According to r²SCAN ΔSCF, a nitrogen-on-oxygen substitution in cuprite (cuprous oxide) (charge -1, atom: Cu with 1 N at 1.81 Å and 1 O at 1.87 Å, 1.8 Å from the defect) (remark: such values missed their lab check, which had only other elements) has a core-level Cu 2p binding-energy shift (relative to the perfect crystal) of -0.64 eV, an initial-state part of the Cu 2p shift (relative to the perfect crystal) of -0.52 eV and a final-state (screening) part of the Cu 2p shift (relative to the perfect crystal) of -0.12 eV.